Task: estimate the PET-OMAD-S+D3(BJ) (machine-learned potential) result for TlGaSeTe [P3m1, trigonal].
Answer: volume 27.9 Å³ per atom

Task: estimate the RPBE result for Ba2AlTaO6 [Fm-3m] (started as C2/m).
Answer: volume 13.3 Å³ per atom

Q: What does r²SCAN+rVV10 give for Ba$_2$SnTiO$_6$ [Fm$\bar{3}$m, cubic]?
A: The volume is 13.3 Å³ per atom.

Task: estimate the r²SCAN+rVV10 result for TaNbSe$_3$Te [P3m1, trigonal].
Answer: volume 23.7 Å³ per atom

Q: What does SevenNet-0 (machine-learned potential) give for HfNiGe$_2$Si$_2$ [F222, orthorhombic]?
A: The volume is 15.6 Å³ per atom.

Task: estimate the GGA-PBEsol result for Mg4Sb2Se [P4/mmm].
Answer: volume 26.4 Å³ per atom

Task: estimate the GGA-PBE result for Cs$_2$BaZrS$_4$ [P$\bar{3}$m1, trigonal].
Answer: volume 31.4 Å³ per atom

Q: What does GGA-PBEsol give for Hg$_2$SeTe [P3m1, trigonal]?
A: The volume is 31.7 Å³ per atom.